DFT results

formula, symmetry, case, method, remark, result
Pt₃Co (100), I4/mmm, slab thickness = 7.6 Å, r2SCAN+rVV10, -, work function φ 5.3 eV
NbVO₄ (110), C2/c, slab thickness = 8.8 Å, HSE12, -, ionization potential 6.4 eV
Al₆Ir₅ (001), Immm, slab thickness = 19.0 Å, SOGGA, doubtful: it includes the strain energy of another functional's geometry, E_surf 2.2 J m⁻²
BaAuSn, P63/mmc, -, GGA-PBEsol, -, density of states within about 0.2 eV of the Fermi energy 1.040 states/eV per atom; isotropic shear modulus μ (Hill approximation) 16.61 GPa; Young's modulus (Voigt–Reuss–Hill average) 44.60 GPa; single-crystal elastic constant C11 90.89 GPa; single-crystal elastic constant C12 60.29 GPa; single-crystal elastic constant C13 29.91 GPa